r²SCAN run on LaMgAgZn [F-43m] finished: bulk modulus = 59 GPa
r²SCAN run on Ta6Ga5 [P6_3/mmc] finished: bulk modulus = 176 GPa
r²SCAN run on Zr3Fe4As4 [Pm] finished: bulk modulus = 118 GPa
r²SCAN run on Sr3Mg7Pt4 [C2/m] finished: bulk modulus = 57 GPa